Simulation summary

We ran r²SCAN on HSE06 geometries on P on Si's site next to interstitial H in alpha-quartz SiO2 in P3221 (charge +1, spin 1/2, about C1 symmetry, nucleus: O with 1 P at 1.55 Å and 1 Si at 1.68 Å, 1.55 Å from the atom with the most spin) (remark: this charge is never the stable one; in a test radical the isotropic part was over 25% off the all-electron value) and found that its isotropic ¹⁷O hyperfine coupling a is -28.9 MHz and its axial ¹⁷O hyperfine coupling b (A∥ = a + 2b) is -20.2 MHz.
When C on O's site next to C on O's site in monoclinic HfO2 in P21/c (charge +1, spin 1/2, on the O site with 3 Hf at a mean 2.08 Å and the O site with 3 Hf at a mean 2.08 Å, about C1 symmetry, nucleus: O with 4 Hf at 2.10 to 2.29 Å, 3.63 Å from the atom with the most spin) is calculated with PBEsol on HSE06 geometries, the isotropic ¹⁷O hyperfine coupling a is -4.04 MHz, the axial ¹⁷O hyperfine coupling b (A∥ = a + 2b) is -1.99 MHz, the quadrupole coupling eQVzz/h of ¹⁷O is 0.67 MHz and the net spin on the atom (in its Voronoi cell) is 0.017 electrons.